Ti3N (P6322), neutral Ar interstitial, 24-atom cell by OFR2 (remark: doubtful: the average over energy may be far from the value at the Fermi level itself, and can even change the other way) → density of states within about 0.4 eV of the Fermi level 0.684 states/eV per atom
tetragonal AuMnPd₂ (P4/mmm) by HSE06 → energy of formation -0.55 eV/atom
rhombohedral Ti₃W₄(0001) surface (R-3m), 6.3 Å thick by r²SCAN+SOC → density of states within about 0.2 eV of the Fermi level 1.306 states/eV per atom
orthorhombic AsBa₂BiHg(100) surface (Cmc2₁), 9.5 Å thick by HSE12 → ionization energy 3.59 eV
monoclinic Fe₂Hf₃Si₄(010) surface (C2/m), 7.8 Å thick by PBEsol → work function 4.52 eV
orthorhombic Pd₅V₃ (Cmmm), point defect Nb_V (next to 8 Pd and 4 V), sublattice concentration 1/12 by PBEsol → density of states within about 0.4 eV of the Fermi level 1.086 states/eV per atom
triclinic C₄Ti₂VW (P-1), point defect Mo_W, sublattice concentration 1/4 by HSE06 → density of states within about 0.4 eV of the Fermi level 0.293 states/eV per atom
PtSSi, (100)-oriented film, about 9 Å thick, with selenium in place of the outermost sulfur by PBEsol → ionization energy 4.87 eV
rhombohedral GeSbTe₃ (R3m), 2D sheet, number of layers: 3 by LDA → cleavage energy 0.41 J/m2
orthorhombic LaNiO₄Sr (Cmcm) by PBEsol → energy of formation -2.46 eV/atom
CaZrCu2 (P4/mmm), neutral Cu-on-Zr antisite, 32-atom cell by PBEsol → density of states within about 0.4 eV of the Fermi level 0.770 states/eV per atom
trigonal Bi₂PdSn₃Sr₃ (P31m), point defect Va_Sr×, supercell size: 27 atoms by LDA → density of states within about 0.4 eV of the Fermi level 0.454 states/eV per atom
rhombohedral Al₂Mn₂V₃(10-11) surface (R-3m), 7.0 Å thick by r2SCAN (remark: doubtful) → calculated band gap 0.00 eV
monoclinic Al₃GaGe₂Mg₂N₈ (Cm) by r2SCAN → mean distance from Ga to its 4 nearest neighbours 1.962 Å, mean distance from Al to its 4 nearest neighbours 1.910 Å
orthorhombic AlAuY (Pnma), point defect Cd_Au, sublattice concentration 1/8 by MS0 → density of states within about 0.4 eV of the Fermi level 0.484 states/eV per atom
monoclinic C₈Mg₃Sr (Cm) by PET-OMat-S (machine-learned potential) → volume 14.0 Å³/atom
YNiCu (Pmma), (100) surface, 10.0 Å film by WC → calculated band gap 0.00 eV
triclinic OZn₂Zr₄ (P-1) by PBEsol → calculated band gap 0.00 eV
tetragonal Au₃Nb₂(110) surface (I4/mmm), 4.1 Å thick by PBEsol → surface energy 1.87 J/m2
hexagonal Ca₂RhZn₃ (P6₃/mmc) by BEEF-vdW (remark: doubtful: it includes the strain energy of another functional's geometry) → energy of formation -0.41 eV/atom
Mo₂NbV₆, (001)-oriented film, ca. 9 Å thick, in the ordered crystal's own setting, outermost V sites occupied by Ta by PBEsol → work function 3.71 eV
orthorhombic BaPdSr₂ (Cmcm), point defect Na_Sr, sublattice concentration 1/12 by r²SCAN+SOC → density of states within about 0.4 eV of the Fermi level 0.668 states/eV per atom
tetragonal Hf₄MoPd(110) surface (P4/mmm), 4.7 Å thick by optB88-vdW → work function 4.31 eV
tetragonal Cu₃NiPt₂(001) surface (I4₁/amd), 16.5 Å thick by r2SCAN → surface energy 1.92 J/m2
Sc2NO (C2/c), (010) surface, 12.5 Å film by HSE06 (remark: doubtful: it includes the strain energy of another functional's geometry) → surface energy 2.40 J/m2
monoclinic Al₄As₂InSb₃ (Cm), point defect In_As× (site 2 of 2), 30-atom supercell, referenced to the pure elements by PET-OMAD-S (machine-learned potential) → defect formation energy 2.70 eV
trigonal CaGeZn (P31m), point defect Va_Zn×, 27-atom supercell, referenced to the pure elements by PET-OMAD-S (machine-learned potential) → defect formation energy 1.16 eV
Fe6PtNi2 (C2/m), (100) surface, 10.5 Å film by HSE06 → work function 3.62 eV
tetragonal Cr₄VW₃ (P4/mmm) by SevenNet-l3i5 (machine-learned potential) → shear modulus (Hill average) 77.12 GPa, Young's modulus (Hill average) 212.7 GPa, elastic constant C11 379.3 GPa, elastic constant C12 255.7 GPa, elastic constant C13 252.1 GPa, elastic constant C33 360.1 GPa
orthorhombic FeNTi₃(110) surface (Cmcm), 11.4 Å thick by optPBE-vdW → work function 3.34 eV
monoclinic Cu₅Rh(010) surface (C2/m), 3.6 Å thick by r²SCAN+SOC → density of states within about 0.2 eV of the Fermi level 0.589 states/eV per atom
cubic Cl₆ReTl₂(111) surface (Fm-3m), 11.2 Å thick by PET-OMat-S (machine-learned potential) (remark: not the ground state) → surface energy 0.03 J/m2